Simulation summary

Calculations on monoclinic Y₂NiPdO₆ (P2₁/c) with r2SCAN+U yield an elastic tensor component C44 of 94.2 GPa, an elastic tensor component C55 of 61.1 GPa, an elastic tensor component C66 of 94.0 GPa, an elastic tensor component C15 of 3.8 GPa, an elastic tensor component C25 of 3.8 GPa and an elastic tensor component C35 of -6.6 GPa.
Calculations on rhombohedral Na₃PbIn₃Br₈ (R-3m) with r2SCAN+rVV10 yield an electric field gradient V_zz at In of -1.98 ×10²¹ V/m², an electric field gradient asymmetry η at the indium nucleus of 0.02, an In NQCC (absolute value) of 36.9 MHz and a max. NQR freq. (In) of 6.16 MHz.